Computed values

According to PBE, ScBi2AlO6 (Imm2) has a harmonic mean of the directional hole effective masses of 1.287 mₑ. According to MACE-MPA-0+D3(BJ) (machine-learned potential), ordered Cd0.5Hg0.5Se0.5Te0.5 (P3m1) has a G_VRH of 11.79 GPa, a Hill Young's modulus EH of 32.25 GPa, a stiffness matrix element C11 of 59.57 GPa, a stiffness matrix element C12 of 38.16 GPa, a stiffness matrix element C13 of 26.60 GPa and a stiffness matrix element C33 of 64.11 GPa. At the EAM (force field) level, CoNi2Cu (P4mm) (biaxially strained by -3% in the (001) plane, cell otherwise fixed) shows an E_strain of 25.34 meV atom⁻¹ and an average in-plane stress (tensile positive) of -13.06 GPa. At the rVV10 level, PdPtS4O10 (P-1) shows an atomic volume of 14.7 A^3/atom.